First-principles data

We ran HSE06+D3(BJ) on triclinic C14H14N4O6 in P-1 (ε_[100] = -1.5%, uniaxial) and found that its calculated band gap is 3.45 eV. We ran MACE-MPA-0 (machine-learned potential) on orthorhombic Cd3MgSe2Te2 in Cmmm and found that its volume is 26.0 Å³ per atom. We ran vdW-DF-cx on trigonal CF2Sc2 in P-3m1 and found that its volume is 12.7 Å³ per atom. When orthorhombic CaGeO4Sr in Cmcm is calculated with PBEsol (remark: doubtful), the hole mass (harmonic mean over directions) is 1.261 m_e.